DFT results

sigma-Ta2Al (space group P4_2/mnm, tetragonal), ε_biax = -2.4% in the (001) plane by EAM (force field) → volume 17.6 A^3/atom